Ti₄Ir₂Zn₃ [C2/m, monoclinic] by r2SCAN -> nearest neighbours (Zn–Zn) 2.48 Å, nearest neighbours (Ti–Ir) 2.55 Å, nearest neighbours (Ti–Zn) 2.67 Å
RbTlSnBr4 [I4mm] by r2SCAN+rVV10 -> nearest neighbours (Sn–Br) 2.80 Å, nearest neighbours (Tl–Br) 3.01 Å, nearest neighbours (Rb–Br) 3.30 Å
CrMn5Ru2 [C2] by r2SCAN -> nearest neighbours (Cr–Mn) 2.56 Å, nearest neighbours (Mn–Mn) 2.58 Å, nearest neighbours (Mn–Ru) 2.60 Å
Sr₂MnRh₄Ge₃ [P4̄m2, tetragonal] by r2SCAN -> nearest neighbours (Rh–Ge) 2.48 Å, nearest neighbours (Mn–Rh) 2.52 Å, nearest neighbours (Sr–Rh) 3.25 Å
Ce₃Th₂PaN₆ [C2/m, monoclinic] by r2SCAN -> nearest neighbours (Pa–N) 2.39 Å, nearest neighbours (Th–N) 2.54 Å, nearest neighbours (Ce–N) 2.58 Å
CsIF₂ [P6₃/mmc, hexagonal] by r2SCAN -> nearest neighbours (I–F) 2.10 Å, nearest neighbours (Cs–F) 3.03 Å
Y₅Sn₂Ge₂ [Cmce, orthorhombic] by r2SCAN -> nearest neighbours (Y–Ge) 2.95 Å, nearest neighbours (Y–Sn) 3.11 Å
Ag₆TcBr₁₂ [R3̄, rhombohedral] by r2SCAN+rVV10 -> nearest neighbours (Tc–Br) 2.51 Å, nearest neighbours (Ag–Br) 2.64 Å
Gd₂BiI₂ [P3̄m1, trigonal] by r2SCAN+rVV10 -> nearest neighbours (Gd–Bi) 3.09 Å, nearest neighbours (Gd–I) 3.18 Å
NdCo₁₂B₆ [R3̄m, rhombohedral] by r2SCAN -> nearest neighbours (Co–B) 2.02 Å, nearest neighbours (Nd–B) 3.03 Å
Mn₂Au₈Ga [C2/m, monoclinic] by r2SCAN -> nearest neighbours (Mn–Au) 2.80 Å, nearest neighbours (Au–Ga) 2.82 Å
CsPdF3 [Pm-3m] by r2SCAN -> nearest neighbours (Pd–F) 2.18 Å, nearest neighbours (Cs–F) 3.09 Å